Calculated properties

We ran PBEsol on TiRh2Zn (P4/mmm) and found that its compression modulus is 209 GPa.